Relaxed structures from a DFT study of the reaction Si-CH3 + H2S → Si-SH + CH4 of one molecule with one Si-CH3 bond in porous organosilicate glass (SiCOH) with two methyl groups to three Si (modelled as Si27C18O45H54)

They can include metastable forms, forms that only their symmetry keeps from distorting, and reference structures, such as a clean host or a free molecule. Many lattices were held, and may come from another functional. Learned potentials proposed many of the starting structures, and made any amorphous part.

A cell of the film with the gas or its products, at a minimum along the reaction's path (18 C, 56 H, 45 O, 1 S and 27 Si atoms), relaxed in r2SCAN+rVV10:
147
Lattice="13.1147 -0.3886 -0.0922 -0.3884 13.3201 0.3641 -0.1153 0.3827 12.5071" pbc="T T T"
C 11.286 2.977 0.037
O 9.673 12.995 0.431
Si 10.944 11.987 0.456
O 0.527 4.819 0.702
H 11.305 9.577 0.694
C 10.431 10.237 0.721
Si 8.077 13.073 0.72
Si 1.972 10.971 0.765
O 8.111 1.214 0.967
H 6.117 3.565 1.003
H 7.745 4.269 0.965
H 11.223 2.589 1.06
Si 1.832 5.557 1.319
Si 2.908 0.407 1.44
O 1.425 9.609 1.417
C 7.02 3.747 1.596
H 9.96 10.132 1.704
O 11.945 12.428 1.683
H 4.219 8.162 1.768
O 7.702 11.919 1.805
O 1.331 6.998 1.897
O 2.225 12.126 1.881
O 4.362 0.694 2.073
O 1.794 1.278 2.23
Si 7.715 2.164 2.218
H 3.013 3.61 2.202
H 6.752 4.41 2.425
Si 1.873 8.424 2.439
H 6.431 9.227 2.387
C 2.669 4.564 2.615
C 3.695 8.425 2.693
H 3.543 5.098 3.002
H 4.027 9.421 3.007
O 9.027 2.411 3.138
Si 5.423 0.329 3.231
O 6.628 1.395 3.169
Si 7.066 11.448 3.223
Si 12.016 11.992 3.243
H 7.963 9.191 3.272
C 6.955 9.618 3.263
H 1.992 4.35 3.444
O 12.723 10.543 3.353
O 5.594 12.143 3.397
H 3.997 7.72 3.474
Si 1.095 1.418 3.681
O 1.105 8.764 3.833
O 10.514 11.894 3.827
O 0.14 0.12 3.859
O 0.185 2.738 3.915
H 11.36 6.758 4.035
H 6.429 9.271 4.158
Si 0.456 10.073 4.521
O 7.977 11.986 4.458
O 4.71 0.415 4.677
Si 9.573 2.168 4.65
O 2.285 1.522 4.767
O 10.935 3.033 4.797
O 9.966 0.607 4.875
H 10.014 7.559 4.871
C 10.895 6.925 5.013
Si 9.469 12.329 5.001
O 1.616 11.038 5.122
Si 12.497 2.841 5.181
H 2.843 6.153 5.312
H 10.568 5.951 5.389
Si 3.499 0.917 5.645
H 2.674 4.422 5.614
O 12.585 9.163 5.59
O -0.099 4.697 5.722
H 7.406 2.112 5.788
H 8.073 3.754 5.778
H 4.771 11.601 5.832
C 8.326 2.696 5.898
C 2.58 5.411 6.072
Si 12.094 7.717 6.158
H 12.476 0.626 6.3
H 4.633 2.977 6.325
H 9.775 10.347 6.421
O 0.297 7.17 6.483
S 4.325 10.54 6.53
Si 2.357 11.351 6.53
C 12.732 1.652 6.576
Si 0.84 5.646 6.644
C 9.823 11.431 6.564
C 4.139 2.148 6.841
O 2.51 12.94 6.774
H 8.703 2.553 6.915
H 3.309 5.48 6.881
H 10.827 11.664 6.936
H 0.652 2.042 7.028
H 2.664 8.198 6.966
H 9.104 11.704 7.344
H 12.098 1.945 7.42
H 4.305 7.676 7.423
H 4.872 1.681 7.507
H 3.336 2.563 7.457
O 11.405 8.036 7.598
O 1.398 10.764 7.676
C 3.316 7.939 7.801
O 0.705 5.242 8.225
H 2.885 7.102 8.341
H 3.398 8.794 8.473
Si 11.9 8.024 9.146
Si 0.984 10.627 9.224
H 2.252 3.489 9.441
O 0.164 9.261 9.411
O 12.274 6.498 9.549
Si 0.391 5.848 9.699
H 5.316 9.584 9.668
O 0.045 11.866 9.709
H 5.019 7.163 9.819
H 3.688 2.532 9.878
H 4.492 5.481 9.887
H 9.623 8.15 10.033
H 10.407 9.742 10.029
O 2.361 10.611 10.055
C 10.565 8.675 10.218
H 5.336 11.255 10.226
C 2.825 3.075 10.275
O 1.717 6.573 10.278
O 1.107 0.809 10.456
C 4.595 6.398 10.474
C 5.141 10.225 10.536
H 7.618 0.7 10.598
O -0.067 4.638 10.651
H 3.204 3.905 10.881
Si -0.009 12.714 11.09
Si 2.993 6.939 11.216
Si 3.421 10.071 11.156
H 7.296 12.267 11.19
Si 1.819 1.975 11.342
H 5.316 6.204 11.275
H 10.825 8.551 11.272
H 5.864 9.961 11.315
O 3.031 8.536 11.521
O 11.595 12.558 11.53
C 7.02 13.211 11.669
H 10.729 2.613 11.878
H 5.941 13.192 11.86
O 0.695 2.747 12.215
Si -0.206 4.1 12.185
O 0.742 11.863 12.235
O 2.822 1.253 12.409
H 10.567 4.272 12.495
H 9.6 10.281 12.474
O 3.239 11.007 12.487
O 2.809 6.179 12.638

A cell of the film after the reaction, with the volatile product taken out (17 C, 52 H, 45 O, 1 S and 27 Si atoms), relaxed in r2SCAN+rVV10:
142
Lattice="13.1147 -0.3886 -0.0922 -0.3884 13.3201 0.3641 -0.1153 0.3827 12.5071" pbc="T T T"
O 9.859 -0.212 -0.066
O 3.074 1.008 0.117
C 10.482 10.424 0.303
H 11.41 9.844 0.362
Si 10.834 12.232 0.381
Si 8.352 -0.193 0.545
O 0.734 5.077 0.525
Si 1.995 11.081 0.657
H 11.359 2.909 0.794
O 8.005 1.314 1.046
Si 2.146 5.674 1.064
H 9.839 10.118 1.137
O 1.591 9.638 1.232
H 7.781 4.375 1.411
H 6.14 3.708 1.493
Si 3.072 0.378 1.596
H 3.299 3.597 1.648
O 1.78 7.058 1.816
O 11.621 12.594 1.766
O 2.383 12.103 1.858
C 7.087 3.801 2.034
H 4.413 8.59 2.108
O 4.528 0.6 2.244
C 2.998 4.499 2.191
O 7.933 12.117 2.189
H 6.695 9.328 2.343
Si 7.778 2.144 2.423
Si 1.992 8.551 2.374
O 1.969 1.128 2.509
H 3.897 4.948 2.627
H 6.901 4.372 2.949
C 3.726 8.808 2.933
H 2.333 4.189 3.003
O 12.659 10.617 3.148
O 9.189 2.254 3.216
H 8.201 9.244 3.27
C 7.173 9.622 3.281
H 3.901 9.842 3.252
Si 11.847 12.018 3.253
O 6.764 1.31 3.401
Si 5.544 0.259 3.453
Si 7.207 11.447 3.482
O 0.918 8.754 3.578
O 5.698 12.062 3.624
O 13.063 -0.242 3.784
H 3.978 8.146 3.768
Si 1.199 1.165 3.926
O 10.448 11.745 4.001
H 11.107 6.348 4.089
H 6.641 9.131 4.102
O 0.649 2.649 4.257
Si 0.213 9.999 4.315
Si 9.798 2.088 4.716
O 11.235 2.836 4.711
H 2.605 6.266 4.757
O 8.003 11.854 4.842
O 4.812 0.409 4.879
H 9.754 7.144 4.92
O 10.042 0.523 5.068
O 2.196 0.728 5.113
C 10.699 6.612 5.07
O 1.334 10.851 5.131
O 12.196 9.04 5.218
Si 12.735 2.819 5.318
Si 9.53 12.238 5.257
H 2.914 4.744 5.6
H 10.491 5.678 5.6
O 0 4.75 5.72
C 2.612 5.788 5.742
H 8.493 3.897 5.755
Si 3.552 0.313 5.891
H 7.7 2.325 5.962
C 8.669 2.837 5.966
Si 11.888 7.65 6.01
O 0.199 7.285 6.343
H 4.139 9.508 6.268
H 3.358 6.287 6.363
Si 0.929 5.838 6.482
Si 1.984 10.842 6.611
H 12.582 0.753 6.667
H 9.941 10.321 6.732
O 3.003 12.084 6.741
C 10.03 11.408 6.816
C 12.852 1.798 6.851
H 9.089 2.759 6.974
S 3.087 9.064 6.979
H 3.869 2.434 7.099
H 11.077 11.629 7.054
C 3.826 1.372 7.362
H 0.754 2.205 7.351
O 11.262 8.07 7.452
H 12.184 2.188 7.628
O 0.763 10.923 7.67
H 9.416 11.745 7.658
H 4.767 1.11 7.856
H 3.016 1.233 8.086
O 0.999 5.476 8.073
H 4.805 10.306 8.932
Si 11.609 7.98 9.038
H 4.763 7.31 9.1
O 12.337 6.557 9.32
Si 0.515 10.784 9.267
Si 0.579 6.079 9.516
O 12.625 9.177 9.459
H 2.649 3.548 9.558
H 4.449 5.628 9.552
H 4.828 11.881 9.743
H 9.394 7.255 9.774
H 9.525 9.021 9.783
O -0.143 12.158 9.823
C 4.595 6.637 9.948
C 4.791 10.8 9.907
C 10.058 8.093 10.011
O 1.941 10.543 9.96
H 4.032 2.552 10.061
O 1.764 7.031 10.07
C 3.177 3.132 10.421
O 0.305 4.825 10.488
H 5.692 10.51 10.456
O 1.348 0.944 10.565
H 5.501 6.632 10.562
Si 3.285 10.327 10.841
H 7.01 0.375 10.938
Si 3.141 7.209 10.921
H 3.562 3.962 11.023
H 10.265 8.072 11.086
Si -0.011 12.999 11.201
O 3.33 8.775 11.313
Si 2.067 2.106 11.461
H 10.999 2.825 11.614
O 11.648 13.084 11.627
H 6.909 12.005 11.738
H 9.859 10.545 11.877
Si 0.041 4.327 12.021
H 10.785 4.518 12.106
C 6.638 12.987 12.137
O 0.918 2.969 12.206
O 3.151 11.279 12.167
C 11.385 3.616 12.264
O 3.017 6.359 12.302
O 0.613 12.046 12.353
H 5.622 12.916 12.542

A cell of the film after the reaction, with the volatile product taken out (17 C, 52 H, 45 O, 1 S and 27 Si atoms), relaxed in r2SCAN+rVV10:
142
Lattice="13.1147 -0.3886 -0.0922 -0.3884 13.3201 0.3641 -0.1153 0.3827 12.5071" pbc="T T T"
C 11.349 3.17 0.174
H 10.786 4.108 0.157
Si 10.785 12.112 0.384
Si 8.365 -0.141 0.49
H 11.198 9.695 0.51
C 10.31 10.336 0.511
Si 2.027 11.019 0.625
O 0.721 4.858 0.678
O 8.099 1.411 0.9
Si 2.092 5.595 1.123
H 11.345 2.793 1.202
H 6.518 4.017 1.235
H 8.228 4.486 1.277
O 1.609 9.626 1.296
Si 3.052 0.4 1.474
H 9.775 10.165 1.452
O 1.641 7.02 1.749
O 11.639 12.521 1.718
C 7.429 3.996 1.842
O 2.42 12.116 1.755
H 3.398 3.661 1.881
O 4.526 0.7 2.052
H 4.379 8.389 2.085
O 7.912 12.249 2.19
Si 7.898 2.271 2.263
C 3.041 4.591 2.336
O 1.968 1.1 2.445
Si 1.96 8.467 2.375
H 6.556 9.511 2.365
H 7.247 4.582 2.749
H 3.915 5.14 2.704
C 3.709 8.606 2.924
O 9.269 2.221 3.134
O 12.593 10.525 3.146
O 6.739 1.564 3.171
H 2.409 4.322 3.189
Si 11.838 11.96 3.218
Si 5.537 0.503 3.298
H 8.045 9.353 3.313
H 3.929 9.619 3.281
C 7.04 9.789 3.305
Si 7.164 11.612 3.487
O 0.905 8.686 3.598
O 5.691 12.297 3.625
H 3.944 7.913 3.738
Si 1.192 1.126 3.858
H 11.44 6.4 3.908
O 10.424 11.748 3.961
O 0.594 2.599 4.145
H 6.47 9.345 4.127
O -0.412 13.388 4.189
Si 0.252 9.979 4.305
H 9.995 7.158 4.613
O 4.799 0.799 4.7
Si 9.832 2.114 4.656
O 11.238 2.923 4.7
C 10.915 6.611 4.845
O 7.994 11.992 4.835
O 10.146 0.566 5.036
O 1.419 10.881 4.981
O 2.185 0.743 5.07
Si 12.76 2.808 5.248
Si 9.545 12.288 5.226
H 10.644 5.649 5.291
O 12.348 9.05 5.344
H 2.976 6.116 5.473
H 8.439 3.888 5.632
O 0.15 4.711 5.63
Si 3.622 0.411 5.742
H 7.677 2.299 5.811
C 8.632 2.833 5.854
Si 11.977 7.592 5.975
H 3.029 4.634 6.435
C 2.689 5.675 6.433
O 0.283 7.224 6.393
Si 2.17 10.961 6.411
O 3.29 12.121 6.377
H 12.529 0.75 6.588
Si 0.864 5.723 6.667
H 2.095 8.426 6.676
H 9.878 10.348 6.692
C 12.866 1.775 6.774
S 3.216 9.165 6.818
C 10.027 11.428 6.776
H 9.013 2.771 6.879
H 11.088 11.598 6.997
H 0.777 2.114 7.245
H 3.802 2.396 7.188
H 3.223 6.203 7.228
C 3.83 1.311 7.326
O 11.218 7.88 7.384
O 1.033 11.294 7.522
H 12.243 2.199 7.568
H 9.443 11.795 7.627
H 4.788 1.056 7.792
H 3.032 1.034 8.024
O 0.47 5.294 8.191
Si 11.71 8.093 8.923
O -0.099 9.451 9.028
Si 0.717 10.834 9.042
H 4.604 7.239 9.094
H 5.02 9.822 9.133
H 2.239 3.527 9.451
O 12.176 6.657 9.522
H 4.464 5.563 9.649
Si 0.274 5.979 9.649
H 10.126 9.814 9.636
H 9.421 8.19 9.773
O 2.118 10.67 9.81
H 5.136 11.451 9.818
O -0.17 11.984 9.76
H 3.715 2.652 9.913
C 10.333 8.777 9.919
C 4.493 6.605 9.981
O 1.644 6.738 10.05
C 4.947 10.4 10.058
C 2.827 3.161 10.299
O 1.207 0.828 10.499
H 5.386 6.737 10.601
O -0.108 4.812 10.682
H 5.735 10.061 10.738
Si 3.291 10.195 10.822
H 7.015 0.371 10.884
H 3.16 4.022 10.888
Si 2.976 7.071 10.917
H 10.586 8.755 10.981
Si -0.062 12.822 11.141
O 3.013 8.658 11.266
Si 1.848 2.045 11.376
O 11.572 12.803 11.571
H 6.839 12.013 11.765
H 10.709 2.823 12.057
C 6.62 13.025 12.117
O 0.65 2.801 12.159
Si -0.163 4.209 12.197
H 9.541 10.412 12.197
O 3.182 11.144 12.152
O 2.913 6.244 12.316
O 0.641 11.916 12.282
O 9.753 0.128 12.394
O 2.841 1.409 12.503
H 5.607 13.024 12.534

A cell of the film after the gas was taken out (18 C, 54 H, 45 O and 27 Si atoms), relaxed in r2SCAN+rVV10:
144
Lattice="13.1147 -0.3886 -0.0922 -0.3884 13.3201 0.3641 -0.1153 0.3827 12.5071" pbc="T T T"
O 9.79 -0.223 -0.057
O 3.068 1.008 0.166
C 10.4 10.406 0.28
H 11.322 9.82 0.365
Si 10.755 12.209 0.429
Si 8.303 -0.213 0.599
O 0.789 5.094 0.578
Si 1.982 11.049 0.68
H 11.427 2.917 0.957
O 7.949 1.297 1.091
Si 2.221 5.659 1.1
H 9.717 10.077 1.071
O 1.632 9.598 1.271
Si 3.048 0.35 1.634
H 3.375 3.561 1.614
H 6.285 3.807 1.603
H 7.968 4.364 1.593
O 1.903 7.032 1.891
O 2.425 12.067 1.863
O 11.479 12.531 1.856
C 7.221 3.811 2.17
C 3.069 4.443 2.187
O 4.47 0.616 2.335
H 4.428 8.731 2.334
H 6.715 9.343 2.276
O 7.949 12.12 2.262
Si 2.003 8.536 2.448
O 1.883 1.041 2.516
Si 7.791 2.096 2.498
H 3.966 4.874 2.644
H 2.4 4.102 2.984
H 7.048 4.351 3.106
C 3.68 8.872 3.121
O 12.588 10.549 3.179
O 9.213 2.079 3.284
H 8.161 9.219 3.29
C 7.134 9.602 3.252
Si 11.765 11.94 3.325
Si 5.516 0.245 3.508
O 6.727 1.307 3.457
H 3.776 9.899 3.493
Si 7.173 11.421 3.51
O 0.849 8.689 3.585
O 5.671 12.058 3.615
H 3.923 8.185 3.939
Si 1.162 1.057 3.961
H 11.107 6.288 3.989
H 6.551 9.091 4.022
O 10.402 11.634 4.124
O 12.613 13.002 4.2
O 0.648 2.545 4.336
Si 0.144 9.927 4.342
Si 9.784 1.957 4.803
O 11.228 2.69 4.808
H 2.529 6.13 4.783
H 9.708 7 4.819
O 7.933 11.782 4.902
O 4.821 0.356 4.955
C 10.667 6.495 4.97
O 2.191 0.581 5.102
O 10.003 0.401 5.209
O 12.128 8.942 5.235
O 1.26 10.76 5.169
Si 12.73 2.675 5.41
Si 9.459 12.123 5.361
H 10.481 5.532 5.455
H 8.476 3.807 5.77
O -0.02 4.605 5.832
H 2.935 4.712 5.751
C 2.563 5.741 5.806
Si 3.53 0.188 5.922
H 7.665 2.248 6.001
C 8.638 2.751 6.009
Si 11.806 7.528 5.977
O 0.119 7.17 6.331
H 3.281 6.332 6.381
Si 0.875 5.746 6.543
H 2.21 8.353 6.456
H 3.784 9.154 6.574
H 12.69 0.572 6.711
Si 1.926 10.752 6.653
O 3.018 11.949 6.729
H 9.813 10.171 6.806
C 12.864 1.631 6.926
C 9.89 11.256 6.919
H 9.04 2.695 7.026
C 2.763 9.142 6.969
H 3.712 2.306 7.167
H 10.921 11.483 7.213
C 3.725 1.24 7.415
O 11.133 7.896 7.411
H 0.742 2.111 7.472
H 12.133 1.945 7.679
O 0.712 11.042 7.704
H 9.229 11.571 7.733
H 4.677 1.026 7.913
H 2.798 8.883 8.031
H 2.919 1.046 8.13
O 0.96 5.462 8.146
H 4.639 10.312 8.815
H 4.681 7.241 9.025
Si 11.493 7.939 8.996
O 12.417 9.229 9.332
Si 0.389 10.789 9.267
O 12.317 6.59 9.363
H 4.392 5.575 9.542
H 4.457 11.929 9.498
H 2.598 3.522 9.591
Si 0.538 6.088 9.579
H 9.36 8.902 9.705
H 9.321 7.133 9.785
C 4.573 10.871 9.752
C 4.552 6.595 9.901
O -0.211 12.148 9.913
C 9.942 8.014 9.973
O 1.758 10.385 10.012
H 3.981 2.505 10.051
O 1.739 7.025 10.127
H 5.521 10.756 10.286
C 3.146 3.096 10.438
H 5.488 6.612 10.468
O 1.317 0.913 10.648
O 0.241 4.85 10.563
Si 3.174 10.303 10.799
Si 3.146 7.192 10.93
H 6.941 0.225 10.988
H 3.561 3.92 11.03
H 10.156 8.059 11.045
O 3.371 8.764 11.279
Si -0.056 12.98 11.291
Si 2.05 2.09 11.51
O 11.619 13.094 11.728
H 10.983 2.859 11.784
H 9.823 10.561 11.821
H 6.786 11.891 11.934
Si 0.045 4.344 12.103
O 3.079 11.266 12.116
C 6.554 12.914 12.246
O 0.918 2.98 12.25
H 10.801 4.546 12.311
O 3.067 6.36 12.323
C 11.404 3.64 12.426
O 0.558 12.016 12.442
H 5.541 12.915 12.664

A cell of the film with the gas or its products, at a minimum along the reaction's path (18 C, 56 H, 45 O, 1 S and 27 Si atoms), relaxed in r2SCAN+rVV10:
147
Lattice="12.8993 0.5674 -0.1927 0.5635 13.8189 0.6323 -0.2116 0.6282 13.1266" pbc="T T T"
H 8.163 2.761 0
Si 7.593 0.399 0.185
O 0.832 2.984 0.438
H 3.824 0.436 0.576
O 10.155 6.724 0.562
C 7.597 2.156 0.715
H 6.588 2.569 0.8
O 1.114 12.333 0.788
O 6.999 10.743 1.009
O 9.633 13.56 1.032
O 1.959 6.189 1.2
O 0.808 0.671 1.682
H 8.087 2.256 1.689
O 10.974 11.383 1.656
O 7.08 13.332 1.662
Si 0.513 2.244 1.832
O 12.407 6.694 1.937
H 4.318 11.869 1.882
O 11.865 3.094 2.051
Si 10.782 6.66 2.063
Si 10.644 12.914 2.111
O 12.017 13.752 2.143
Si 6.743 11.824 2.194
Si 0.734 12.993 2.225
H 0.906 8.892 2.303
Si 1.049 6.472 2.519
O 10.378 5.212 2.713
C 4.993 11.739 2.735
H 10.511 8.996 2.776
O 1.468 2.853 2.998
C 10.137 8.023 3.109
H 9.043 8.061 3.083
C 1.222 8.205 3.094
H 4.779 10.766 3.189
Si 11.195 3.941 3.272
H 2.258 8.436 3.361
O 7.765 11.467 3.413
H 2.408 11.65 3.417
H 4.775 12.516 3.474
H 0.784 10.98 3.595
C 1.359 11.912 3.57
O 9.981 12.916 3.582
H 7.346 2.923 3.72
O 1.532 5.434 3.681
H 5.73 2.235 3.957
H 0.598 8.388 3.975
O 10.189 2.998 4.1
Si 1.137 3.946 4.165
O 12.423 4.434 4.237
H 10.444 7.877 4.15
Si 8.721 12.301 4.434
C 6.662 2.505 4.463
H 1.26 12.394 4.546
H 12.601 1.192 4.598
H 11.887 13.838 4.838
O 7.842 13.538 5.02
H 2.389 0.52 5.133
H 6.433 3.298 5.183
Si 7.405 1.049 5.313
Si 10.405 1.966 5.359
H 9.935 10.383 5.356
O 1.945 3.603 5.504
H 3.927 1.235 5.649
C 12.253 14.528 5.602
O 8.979 1.272 5.651
C 9.364 11.22 5.77
C 2.923 0.959 5.983
H 8.55 10.815 6.378
H 10.026 11.792 6.429
H 12.534 13.958 6.493
Si 2.031 2.426 6.639
O 6.653 0.77 6.726
O 10.806 2.842 6.662
H 12.28 5.535 6.76
O 0.515 2.027 7.066
H 3.594 14.013 7.39
Si 12.091 3.239 7.571
C 12.227 5.065 7.747
H 2.619 11.127 7.676
O 2.779 3.08 7.922
H 7.994 3.391 7.887
Si 6.596 1.387 8.226
H 11.36 5.478 8.273
O 5.19 2.175 8.398
H 8.957 2.061 8.531
H 0.224 4.771 8.506
H 11.786 12.464 8.459
C 7.979 2.548 8.587
S 2.071 11.913 8.616
O 11.868 2.506 9.01
Si 3.818 2.677 9.1
H 10.177 12.486 9.225
C 11.221 12.796 9.334
H 11.256 13.891 9.358
H 4.483 4.989 9.546
H 2.022 10.914 9.509
H 7.854 2.948 9.599
O 7.198 13.939 9.881
O 3.186 1.445 9.96
C 4.128 4.152 10.156
H 9.453 5.93 10.215
Si 12.051 2.709 10.602
H 3.211 4.47 10.664
O 12.204 10.475 10.722
H 4.888 3.947 10.918
Si 11.951 12.093 10.857
O -0.031 3.543 11.021
H 8.396 7.137 10.961
H 9.777 3.502 11.099
H 3.564 7.431 11.071
H 7.341 9.175 11.13
C 9.09 6.32 11.171
H 9.912 1.746 11.302
O 0.071 0.961 11.403
O 0.488 12.204 11.415
Si 6.924 13.571 11.42
C 10.426 2.701 11.464
O 11.255 8.131 11.501
O 7.019 0.912 11.727
H 8.528 5.526 11.674
O 7.595 12.139 11.728
O 5.342 13.475 11.737
Si 12.242 9.35 11.891
H 5.788 9.592 11.862
Si 3.99 14.359 11.923
O 1.193 5.651 12.005
C 6.847 9.419 12.075
O 10.95 12.305 12.143
O 2.782 13.279 12.074
Si 10.482 6.888 12.225
C 3.513 7.298 12.156
Si 0.107 4.498 12.315
O 0.848 8.259 12.3
H 4.165 6.462 12.426
Si 1.195 13.308 12.357
H 10.551 2.826 12.547
O 11.559 5.692 12.468
H 3.905 8.201 12.631
H 4.4 2.291 12.707
Si 1.794 6.996 12.712
H 6.933 8.557 12.744
C 3.528 1.632 12.772
H 2.637 2.265 12.838
Si 7.6 10.921 12.806
O 9.153 10.636 13.198
O 11.715 10.058 13.271
Si 10.625 11.266 13.353

A cell of the film with the gas or its products, at a minimum along the reaction's path (18 C, 56 H, 45 O, 1 S and 27 Si atoms), relaxed in r2SCAN+rVV10:
147
Lattice="12.8993 0.5674 -0.1927 0.5635 13.8189 0.6323 -0.2116 0.6282 13.1266" pbc="T T T"
Si 7.606 0.361 0.197
H 3.802 0.369 0.543
O 0.804 2.969 0.465
O 10.111 6.666 0.519
C 7.614 2.123 0.708
H 6.606 2.539 0.792
O 1.213 12.3 0.84
O 6.963 10.716 1.042
O 9.649 13.527 1.041
O 1.913 6.21 1.189
O 10.986 11.34 1.649
O 0.82 0.662 1.725
H 8.108 2.236 1.679
O 7.098 13.302 1.689
Si 0.5 2.232 1.863
O 12.353 6.669 1.907
Si 10.728 6.62 2.026
H 4.335 11.853 2.004
O 11.847 3.059 2.086
Si 10.675 12.875 2.103
O 12.052 13.707 2.11
Si 6.764 11.798 2.237
H 0.809 8.909 2.261
Si 0.775 12.971 2.258
Si 0.985 6.49 2.494
O 10.335 5.174 2.689
H 10.437 8.957 2.736
C 5.034 11.732 2.839
O 1.443 2.872 3.025
H 8.97 8.015 3.023
C 10.063 7.982 3.062
C 1.121 8.229 3.059
Si 11.168 3.931 3.284
H 2.15 8.473 3.342
H 4.827 10.768 3.313
O 7.83 11.43 3.416
H 2.421 11.611 3.462
C 1.381 11.904 3.623
H 4.841 12.522 3.573
O 10.04 12.884 3.587
H 7.442 2.872 3.736
O 1.482 5.472 3.667
H 0.783 10.988 3.673
H 5.815 2.199 3.937
H 0.482 8.41 3.93
O 10.179 2.995 4.144
H 10.358 7.834 4.106
Si 1.1 3.988 4.168
O 12.387 4.463 4.238
Si 8.786 12.259 4.441
C 6.738 2.461 4.464
H 12.644 1.203 4.598
H 1.311 12.402 4.593
H 11.928 13.885 4.747
H 2.508 0.672 4.959
O 7.907 13.49 5.037
H 6.502 3.257 5.178
Si 7.458 1.003 5.33
H 10.001 10.334 5.338
Si 10.44 1.939 5.374
H 4.003 1.466 5.48
O 1.906 3.681 5.519
C 12.287 14.524 5.556
O 9.028 1.226 5.692
C 3.035 1.086 5.826
C 9.438 11.169 5.765
H 8.628 10.76 6.376
H 10.108 11.731 6.423
H 12.549 13.892 6.411
Si 2.086 2.458 6.591
O 6.683 0.727 6.731
O 10.878 2.785 6.686
H 12.338 5.48 6.79
O 0.599 1.967 7.047
H 3.796 14.093 7.164
Si 12.177 3.173 7.575
C 12.31 4.998 7.771
O 2.831 3.082 7.89
H 7.994 3.362 7.883
Si 6.623 1.341 8.233
H 11.451 5.397 8.32
S 2.029 12.182 8.338
O 5.206 2.106 8.414
H 8.974 2.041 8.518
H 0.316 4.704 8.515
H 11.831 12.51 8.48
C 7.993 2.519 8.583
H 1.65 13.42 8.704
O 11.992 2.417 9.007
Si 3.836 2.648 9.088
H 10.2 12.487 9.2
C 11.236 12.81 9.348
H 11.252 13.904 9.402
H 7.872 2.919 9.596
H 4.521 4.95 9.556
H 1.975 11.735 9.603
O 3.149 1.43 9.931
O 7.25 13.895 9.89
C 4.155 4.111 10.157
H 9.441 5.905 10.156
Si 12.082 2.655 10.605
H 3.237 4.432 10.661
O 12.158 10.45 10.7
H 4.908 3.896 10.924
H 8.372 7.088 10.922
Si 11.926 12.066 10.87
O -0.007 3.488 11.037
H 9.792 3.472 10.994
C 9.072 6.272 11.119
H 3.54 7.409 11.066
H 9.903 1.716 11.216
H 7.309 9.127 11.176
C 10.419 2.668 11.39
Si 6.926 13.534 11.422
O 0.058 0.909 11.472
O 11.22 8.09 11.465
O 0.462 12.15 11.486
H 8.516 5.464 11.604
O 5.334 13.47 11.686
O 7.56 12.091 11.751
Si 12.203 9.313 11.857
H 5.753 9.546 11.9
Si 3.972 14.331 11.885
O 1.181 5.618 12.012
O 2.774 13.235 12.014
C 6.811 9.376 12.118
O 10.898 12.26 12.136
Si 10.454 6.84 12.185
C 3.484 7.284 12.151
Si 0.097 4.463 12.32
O 0.811 8.227 12.255
O 11.537 5.65 12.431
H 4.137 6.452 12.431
Si 1.206 13.259 12.393
O 7.581 14.683 12.376
H 10.504 2.801 12.475
H 3.872 8.192 12.62
H 4.364 2.25 12.697
Si 1.764 6.982 12.699
C 3.498 1.582 12.75
H 2.601 2.205 12.83
H 6.895 8.517 12.791
Si 7.562 10.883 12.84
H 7.965 3.348 13.109
O 11.675 10.008 13.243
O 9.115 10.601 13.234
Si 10.594 11.221 13.352
